Compound	Symmetry	Functional	Calculated energy band gap [eV]
C₉H₉N₃O₄	No. 2	r2SCAN+rVV10	4.1